First-principles data

Ru(cyclo[CH2CHCHCHCHCH]) adsorbed on Ru(0001) precovered with 3.9 CO per nm², 1.02 nm² cell | rev-vdW-DF2 (remark: this method missed its lab check on clean surfaces; it binds differently on the clean surface) | change in adsorption energy from the clean surface (positive if weaker) 0.00 eV
Mo(CH2CHCH2)Cp(CO)2 adsorbed on Mo(321) precovered with 10.8 H per nm², surface cell area 1.67 nm² | rev-vdW-DF2 (remark: this method missed its lab check on clean surfaces; an adsorbate's ring lies on the surface, and has nearly left its metal; an adsorbed state may be short-lived) | change in adsorption energy from the clean surface (positive if weaker) 2.63 eV